Crystal, Case, Functional, Remark, "IR intensity gain per cell, expressed as a single line of equal peak height [km/mol]"
low-cristobalite SiO2(101) (single-silanol coverage: 4.9 nm⁻²), "gain peak (mostly the umbrella of CH3 bonded to Si) in the infrared difference spectrum (after less before, reacting groups only, field normal to the surface, 20 cm-1 line width) of the step O-H* + SiMe3(NMe2) → O-SiMe3* + HNMe2, A_cell = 1.6 nm²", r2SCAN+rVV10, not checked against measurements; the product may have lower forms, 17
Ge(100)-(2×1) surface made up of H–Ge–Ge–OH dimers with all OH groups on one side of the row, "gain peak (mostly the umbrella of CH3 bonded to C) in the infrared difference spectrum (after less before, reacting groups only, field normal to the surface, 20 cm-1 line width) of the step O-H* + Hf(NEtMe)4 → O-Hf(NEtMe)3* + HNEtMe, A_cell = 1.3 nm²", r2SCAN+rVV10, not checked against measurements; the product may have lower forms, 5.2